With r2SCAN+rVV10, we obtain for a Cl atom (in Cl3Ti; bonded to Ti; accepting an H bond from O) of the adsorbed product of the step O-H* + TiCl4 → O-TiCl3* + HCl on OH-terminated β-Ga2O3(010) with 5.8 terminal and 5.8 bridging hydroxyls per nm² (surface coverage 0.73 nm⁻²) (remark: the product may have lower forms) an interatomic distance between bonded Cl and Ti atoms of 2.34 Å, a H···acceptor distance of the hydrogen bond accepted from O of 2.37 Å and a z − z(top heavy atom of the adsorbate-free surface) of 0.3 Å. Calculations on the reaction Ru(C2H5)Cp(CO)2* + H* → RuCp(CO)2* + C2H6* on Ru(10-11) with harmonic transition-state theory on RPBE//rev-vdW-DF2 (remark: the barrier may be far too high, as the path may not begin at the reactant's lowest pose) yield a log10 of the forward rate constant in s⁻¹ at 200 °C, per site at unit coverages of -2.6, a log10 of the forward rate constant in s⁻¹ at 300 °C, per site at unit coverages of 0.3, a log10 of the forward rate constant in s⁻¹ at 400 °C, per site at unit coverages of 2.3 and a log10 of the reverse reaction rate per site in s⁻¹ at unit coverages and 300 °C of -12.8. Calculations on the band of the bend of OH bonded to Si (mixed with the Si-O stretch of OH bonded to Si; one mode per cell) at the reacting site after the step H2O(g) → OH* + H* (at the two atoms of one dimer (bare Si and bare Si)) on adsorbate-free Si(001)-(2x1) (computational cell 2.4 nm² in area) with r2SCAN+rVV10 (remark: the product may have lower forms) yield a harmonic vibrational frequency of 797 cm⁻¹ and an ω_harm (D in place of H) of 625 cm⁻¹. With RPBE, we obtain for Nb_4 cluster on the clean Ti-terminated TiN(111) surface (most favorable adsorption geometry found, cluster unreacted with the surface) (remark: the same calculation in r2SCAN+rVV10 missed its lab check; the slab's magnetism may be an artefact) an energy per atom above the bulk-metal reference of 0.62 eV, an Eb/n relative to isolated gas-phase atoms (positive = bound) of 5.76 eV and a fragmentation energy into adsorbed clusters of 2 and 2 atoms of 0.72 eV. With HSE06 ΔSCF on r2SCAN+rVV10 geometries, we obtain for a C atom (bonded to H, 2 C and Ru; one of 5 alike) of intact adsorbed RuCpEt(CO)2 on amorphous Al2O3 with 7.2 OH per nm² (coverage 0.90 per nm²) (remark: not checked against measurements; one small patch, and a learned potential made the glass; the surface is metastable, as it has a lower form) a core-level C 1s binding-energy shift (relative to C bonded to H, 2 C and Ru in gaseous RuCpEt(CO)2) of -0.45 eV. Calculations on Au migration by the vacancy mechanism in ZrB2 [P6/mmm] (on Zr's site, paired with a vacancy of Zr) with RPBE on r2SCAN geometries (remark: not checked against measurements; activation energies built on it missed their lab check) yield a migration barrier within the (001) plane of 4.64 eV, an upper-bound activation energy for migration in three dimensions of 7.87 eV and a highest saddle-point energy for solute jumps, relative to the most stable solute–vacancy pair of 4.64 eV. Calculations on a single N-for-O substitution in an amorphous oxide with cation composition In:Ga:Zn = 1:2:1 (in place of an O atom that had two Ga neighbors at 1.82 and 1.87 Å and one In neighbor at 2.08 Å) with DD-PBE0 (remark: a learned potential made the glass; not checked against measurements, and a related check on crystals missed; one site in one model; includes a lasting rearrangement of the glass) yield a trap depth Ec − Et (1-/1+) of 1.41 eV. Calculations on silicon and tin co-doped tetragonal-phase ZrO2 (P42/nmc), at 3.12% and 3.12% of cation sites, respectively (σ = 0, single SQS configuration, Zr30SiSnO64) with r2SCAN+rVV10 yield an effective coordination number of Si of 4.0, a mean bond length at Si sites of 1.675 Å, an effective coordination number of Zr of 6.5, a mean bond length at Zr sites of 2.144 Å, an effective coordination number of Sn of 5.7 and a mean bond length at Sn sites of 2.068 Å. With r2SCAN meta-GGA, we obtain for an O atom (neighbours In at 2.05 Å (which has 5 O), In at 2.08 Å (5 O), In at 2.12 Å (6 O)) in amorphous indium gallium oxide with an atomic In:Ga ratio of 3:1 (pristine structure from quench run 5) (remark: not checked against measurements; a learned potential made the glass) an initial-state contribution to the O 1s binding energy shift from the average over O atoms in the defect-free film of -0.28 eV. Calculations on phosphorus at the nitrogen position adjacent to fluorine at an interstitial site (P_N–F_i) in GaN (overall spin moment 1 μB when the defect charge is 0, 0 μB when it is -1) with DD-r2SCAN + one-dimensional multiphonon theory with HSE06 coupling (remark: one charge is never the lowest (negative U); from an extrapolated curve; such values missed their lab check badly, and real capture can be far faster) yield a hole trapping cross-section at room temperature, direct multiphonon mechanism, trap charge -1 before capture of 3.9e-15 cm². Calculations on Ni(CH2CHCH2)Cp adsorbed on Ni-terminated δ-Ni2Si(100) (axes b < a < c) precovered with 7.6 H per nm² (slab area 1.05 × 10⁻¹⁴ cm² per cell) with optB88-vdW//rev-vdW-DF2 (remark: the same calculation in rev-vdW-DF2 missed its lab check on clean surfaces) yield a ΔEf (ref. gaseous Ni(C3H5)(C5H5)) of -1.78 eV. With ωB97M-V/SMD//B3LYP-D4, we obtain for the first transition state in the aqueous cleavage of the Si-O bond of Si(CH3)2(OH)-OSiH3 (a cluster model of a low-k organosilicate) by water (helped by NH3) (3 further explicit waters, etchant at 1 mol/L, associative path; at this point: Si-O forms and H transfer) a Si-O WBO (bond to leaving group) of 0.53, an IAO partial charge of the central Si of 1.65 e, an IAO charge on the leaving O of -1.01 e and a Wiberg bond order of the Si–O bond being formed of 0.34.